vdW-DF3-opt2 gives Cd2SeTe (space group #156) a wavenumber of the lowest-lying optical phonon at the Brillouin zone centre (negative if imaginary) of 25.93 cm⁻¹.

MACE-MPA-0 (machine-learned potential) gives normal spinel Zn2SnO4 (at the lattice parameters of Zn2PbO4) a wavenumber of the lowest-lying optical phonon at the Brillouin zone centre (negative if imaginary) of 85.90 cm⁻¹.

DFT-r2SCAN gives Cs4TlBr5 (space group I4) (+1% biaxial strain in the (001) plane) a wavenumber of the lowest-lying optical phonon at the Brillouin zone centre (negative if imaginary) of 28.63 cm⁻¹, an orientationally averaged electronic relative permittivity εr,∞ of 2.685, a long-wavelength index of refraction (isotropic average) of 1.639 and a birefringence n∥ − n⊥ relative to the optic axis of 0.003.

DFT-r2SCAN gives SnPbGe3Si3 (space group Pm) (+1% biaxial strain in the (001) plane) a wavenumber of the lowest-lying optical phonon at the Brillouin zone centre (negative if imaginary) of 44.71 cm⁻¹.